Calculated properties

Crystal  Symmetry  Case  Functional  Remark  Result
intermetallic SrAg5  P6/mmm, No. 191  -  r²SCAN  -  lattice vibrational free energy at 50 K 17 meV/atom; lattice vibrational free energy at 100 K 9 meV/atom; lattice vibrational free energy at 200 K -21 meV/atom; lattice vibrational free energy at 298 K -64 meV/atom; lattice vibrational free energy at 600 K -238 meV/atom; lattice vibrational free energy at 1000 K -529 meV/atom
Pd3PtS4 (palladium platinum sulfide)  P4_2/m, No. 84  free carriers (electrons)  HSE06 + SOC  -  Seebeck coefficient at 300 K and a carrier concentration of 1e+18 cm⁻³ -441 uV/K; Seebeck coefficient at 300 K and a carrier concentration of 1e+19 cm⁻³ -247 uV/K; Seebeck coefficient at 300 K and a carrier concentration of 1e+20 cm⁻³ -84 uV/K; Seebeck coefficient at 300 K and a carrier concentration of 1e+21 cm⁻³ -46 uV/K
MgSnP2 (magnesium tin phosphide)  I-42d, No. 122  -  r²SCAN  signs depend on the cell's orientation  r63 -2.90 pm/V; r41 -2.80 pm/V
Li5NBr2  Immm, No. 71  free carriers (electrons)  r²SCAN + SOC  -  Seebeck coefficient at 900 K and a carrier concentration of 1e+18 cm⁻³ -518 uV/K; Seebeck coefficient at 900 K and a carrier concentration of 1e+19 cm⁻³ -322 uV/K; Seebeck coefficient at 900 K and a carrier concentration of 1e+20 cm⁻³ -150 uV/K